Compound, Symmetry, Method, Formation energy from the elements [eV atom⁻¹]
ScAlCO, R-3m, r2SCAN+rVV10, -1.95